Calculated properties

formula & space group & case & theory & remark & result \\
\hline
uncoated W2N(001) in the tetragonal β-Mo2N structure type & - & ordered monolayer of the amine C4H11N (R-NH2 → RNH2*, R = butyl) & BEEF-vdW on rev-vdW-DF2 geometries & this kind of calculation missed its lab check & packing density with the lowest energy per molecule (out of 3.64 and 5.46) 3.64 molecules/nm² \\
unpassivated (10-10) face of wurtzite ZnO & - & ordered monolayer of the thiol C11H24S (R-SH → RS* + H*, R = undecyl, H* on a surface anion), grafting density 2.98 molecules/nm², 1 per simulation cell & r2SCAN+rVV10 on rev-vdW-DF2 geometries & this kind of calculation missed its lab check; such changes were mostly too negative & change in work function on coating (the step in the vacuum level, with no band bending) -1.11 eV \\
siloxane-terminated α-quartz SiO2(0001), bare & - & etch step (*O)3SiF + HF(g) + H2O(g) → (*O)2SiF2 + *OH + H2O(g) (HF breaking the Si-O back bond, with H2O as the proton's relay; once the site has reacted with 1 HF), A_cell = 1.44 nm² & rev-vdW-DF2//r2SCAN+rVV10 & not checked against measurements & co-adsorption energy of both molecules before reaction (negative if bound) -0.81 eV; reaction energy (from the separated reactants to the separated products) 0.18 eV; reaction energy (from the separated reactants to the separated products, at the best site found) -0.34 eV; reaction energy (from the separated reactants to the adsorbed products, before desorption) -0.30 eV \\
F on O's site in amorphous Ga-Zn oxide (Ga:Zn = 1:2) & - & at an O site originally bonded to Ga at 1.77 Å, Zn at 1.90 Å, Zn at 1.96 Å, Fermi level at the conduction band minimum, against ½F2 and ½O2 & r2SCAN meta-GGA & a learned potential made the glass; not checked against measurements; one site in one model; the ion has left its site, so it's more like an interstitial near a neutral vacancy & formation energy (charge -1) 0.53 eV \\
bare β-Si3N4(0001) & - & Mo atom (in C5MoO5; bonded to 5 C, and to N and Si of the surface) of reacted Mo(CO)6 (split into C5MoO5 (on N and Si) and CO (on N and Si)), coverage 0.67 per nm² & r2SCAN on r2SCAN+rVV10 geometries & the surface is metastable, as it has a lower form; other products may be lower & Bader charge of Mo (ground state) 1.31 e; Bader charge of Mo (with the core hole, counting its charge) 0.92 e; adsorbate's gain of Bader electrons with the core hole (which overstates the charge transfer) 0.58 \\
the aqueous cleavage of the Ge-N bond of GeF3-NH2 (a cluster model of the oxidised surface of a nitride of Ge) by water & - & 3 further explicit waters, in pure water, associative path & ωB97M-V/SMD//B3LYP-D4 & this method missed its lab check & electronic energy of the fourth transition state relative to the separated reactants (Ge-O forms) -102.3 kJ/mol; electronic energy of the fourth intermediate relative to the separated reactants (adduct) -143.1 kJ/mol; electronic energy of the fifth transition state relative to the separated reactants (Ge-N breaks and H transfer) -55.1 kJ/mol; electronic energy of the product complex relative to the separated reactants -145.1 kJ/mol \\
BN (boron nitride) & - & recoil event initiated on the nitrogen sublattice, hexagonal BN structure, bonded to 3 B, 192-atom cell at 0 K, at r2SCAN+rVV10's lattice, kicked about 3° off [10-10], 57° from pointing at a bonded neighbour, on a line that passes 0.1 Å from the B atom 2.9 Å ahead & r2SCAN molecular dynamics & - & greatest kinetic energy of any other atom (after a recoil of 11.9 eV) 2.2 eV; greatest kinetic energy of any other atom (after a recoil of 14.3 eV) 2.3 eV; greatest kinetic energy of any other atom (after a recoil of 17.2 eV) 2.2 eV; greatest kinetic energy of any other atom (after a recoil of 20.6 eV) 1.8 eV; greatest kinetic energy of any other atom (after a recoil of 24.8 eV) 2.9 eV; greatest kinetic energy of any other atom (after a recoil of 29.7 eV) 3.2 eV \\
carbon at the Σ11 [1-10](332) symmetrical tilt grain boundary in body-centered cubic tungsten & - & areal solute density 1.06 atoms/nm² & r2SCAN meta-GGA & this method missed its lab check & segregation energy from its most stable site in bulk W (negative if bound) (most stable site) -2.80 eV \\
HfO2 & Pca21 & Sr on Hf's site next to Ta on Hf's site, charge 0, spin 1/2, about C1 symmetry, nucleus: Hf with 7 O at 2.01 to 2.31 Å, 2.08 Å from the atom with the most spin & DD-PBE0 on HSE06 geometries & this charge is never the stable one; the electron may be partly the host's own & net spin on the atom (in its Voronoi cell) -0.011 electrons \\
CHCHCHCHCHC on Al/Ru-terminated RuAl(110) & - & - & rev-vdW-DF2 & - & net Bader charge on the adsorbate -1.62 e; work function change on adsorption (one adsorbate per 1.01 nm²) -0.60 eV; highest harmonic wavenumber of the adsorbate 3033 cm-1 \\
8-formula-unit perovskite BaTiO3 supercell with 4 K for Ba and 4 Ta for Ti & - & one SQS, cell shape and volume relaxed to zero stress, space group Cc & HSE06 on r2SCAN+rVV10 geometries & not checked against measurements & calculated band gap 3.46 eV \\
an adlayer of acac on Al/Cu-terminated θ-CuAl2(101) & - & 1.41 nm² cell, acac: acetylacetonate & RPBE//rev-vdW-DF2 & not checked against measurements; the surface itself rearranges & mean formation energy per adsorbate (4.3 per nm², against CH4(g), H2O(g) and H2(g)) 6.35 eV \\
polar orthorhombic (Pca21) ZrO2 with Er on 6.25% of the cation sites and compensating vacancies on 1.56% of the O sites & - & clamped to the polar phase's (111) plane at 0% biaxial strain, in its own lowest orientation, one quasi-random Zr30Er2O63 cell & DFT (PBEsol) & not checked against measurements & shortest edge of the pseudocubic cell 5.065 Å; middle edge of the pseudocubic cell 5.104 Å; longest edge of the pseudocubic cell 5.260 Å \\
(101) ZnF2 & - & reaction Zn* + 2 F* + CH4(g) → Zn vacancy + ZnF(CH3)(g) + HF(g) at a top Zn atom (originally bonded to 5 F), 1.32 nm² slab cell & rev-vdW-DF2//r2SCAN+rVV10 & r2SCAN+rVV10 missed its lab check on which materials etch & overall reaction energy per atom removed 3.54 eV \\
single layer of SnS-type PbGeSSe with Ge and S in the upper sublayer and Pb and Se in the lower sublayer & - & relaxed from a polar initial structure & DFT-LDA & not checked against measurements & lattice constant along the armchair axis 4.358 Å; lattice constant along the zigzag axis 3.952 Å; thickness between its outer atomic planes 2.72 Å; polar displacement of the metals along the armchair axis 0.369 Å; in-plane 2D polarization 292 pC/m; electrostatic potential step (vacuum above minus below) -1.011 V \\
ordered Hf0.5Zr0.5O2 & P21 & Rh(Hf), alloy with an ordered atomic arrangement & r2SCAN with HSE06 band edges & - & zero phonon line (electron capture at charge 0) 3.64 eV; relaxation energy (electron capture at charge 0) 0.84 eV; mean phonon energy (electron capture at charge 0) 69 meV; lower bound on the Huang Rhys factor (electron capture at charge 0) 12.2; classical barrier to nonradiative capture (electron capture at charge 0) 2.33 eV; emission width at 300 K (electron capture at charge 0) 0.61 eV \\
SiF3I adsorbed on Si-terminated HfSi(210) (axes b < c < a) & - & - & rev-vdW-DF2 & this method missed its lab check on binding energies & harmonic free energy of adsorption at 10 Pa (200 °C) 0.52 eV; harmonic free energy of adsorption at 10 Pa (300 °C) 0.76 eV; harmonic free energy of adsorption at 10 Pa (400 °C) 1.00 eV \\
gaseous OsI3 & - & name: osmium triiodide & binary-encounter-Bethe (BEB) theory on G0W0 levels//ωB97X-D3(BJ) & not checked against measurements & total electron-impact ionization cross section at 10 eV 0.591 Å²; total electron-impact ionization cross section at 12 eV 2.95 Å²; total electron-impact ionization cross section at 15 eV 7.45 Å²; total electron-impact ionization cross section at 20 eV 13.2 Å²; total electron-impact ionization cross section at 30 eV 19.6 Å²; total electron-impact ionization cross section at 50 eV 23.0 Å² \\
(0001) LaF3 & - & ligand transfer F* + SOCl2 → Cl* + SOFCl, which hands Cl to a top La atom (originally bonded to 9 F), 1.33 nm² slab cell & r2SCAN+rVV10 & - & Cl-La distance at the transition state (a bond that the reaction forms) 2.77 Å; S-F distance at the transition state (a bond that the reaction forms) 1.87 Å; S-Cl distance at the transition state (a bond that the reaction breaks) 3.08 Å; F-La distance at the transition state (a bond that the reaction breaks, shorter of two) 2.56 Å; F-La distance at the transition state (a bond that the reaction breaks, longer of two) 2.89 Å; lower bound on the transition state's imaginary frequency 220 cm-1 \\
amorphous In-Ga-Zn oxide (In:Ga:Zn = 1:4:1) & - & Ga atom (with a share of the trapped electrons; neighbours O at 1.89, 1.91 and 1.98 Å; nearest metal Ga at 2.52 Å; 1.63 Å from the defect) at an O vacancy (charge 0; the missing O was bonded to 2 Ga and 1 Zn; nearest metals Ga at 1.5 Å, Ga at 1.6 Å, Zn at 2.7 Å, Ga at 3.0 Å and Ga at 3.5 Å) & r2SCAN meta-GGA & not checked against measurements; a learned potential made the glass; with the core hole its sign may differ & initial-state Ga 1s binding-energy shift (relative to its element's mean in the defect-free film) 0.12 eV; initial-state Ga 1s binding-energy shift (relative to the same atom without the defect) 0.27 eV \\
reaction SiH2I2* → SiH2I* + I* on Si-terminated PtSi(011) (axes b < a < c) precovered with 3.8 CH3 per nm² & - & slab cell with a surface area of 1.58 nm² & harmonic transition-state theory on optB88-vdW//rev-vdW-DF2 & the same calculation in rev-vdW-DF2 missed its lab check on clean surfaces' barriers & log10 of the forward rate constant in s⁻¹ (200 °C) 10.8; log10 of the forward rate constant in s⁻¹ (300 °C) 11.1; log10 of the forward rate constant in s⁻¹ (400 °C) 11.3; log10 of the backward rate constant in s⁻¹ (300 °C, per site at unit coverages) -2.1; log10 of the reaction probability per collision from the gas (300 °C, if the layer doesn't block it) -0.2 \\
rock-salt magnesium oxide & - & (N(O) + Na(Mg)) complex, charge +1, spin 1/2, about Cs symmetry, nucleus: O with 6 Mg at 2.09 to 2.17 Å, 2.7 Å from the atom with the most spin, mean of 2 alike & r2SCAN on HSE06 geometries & this charge is never the stable one & net spin on the atom (in its Voronoi cell) 0.031 electrons \\
m-zirconia & - & Ge(Zr), charge-neutral & DFT (PBEsol) & - & distance from Ge to O (the 7th nearest O) 2.83 Å; stretching force constant between Ge and O (the 7th nearest O) -1.6 eV/Å² \\
TiN(111), with a full layer of NH in the places of the next N & - & O atom (bonded to 2 O, and to Ti of the surface) of intact adsorbed O3, coverage 1.08 per nm² & r2SCAN+rVV10 & an idealized termination; at best metastable, as a reacted form is lower; a bond of the surface opens & bond length O-O 1.45 Å; bond length O-Ti (to the surface) 2.01 Å; height above the adsorbate-free surface's top heavy atom 2.8 Å \\